First-principles data

compound  case  theory  remark  segregation energy relative to a substitutional site in bulk Ru (negative = favorable segregation) [eV]
hcp Ru (10-12)[1-210] symmetric tilt grain boundary containing Cu  substituting on the most compressed Ru site, one solute atom per 0.69 nm²  r²SCAN  this method missed its lab check  -0.57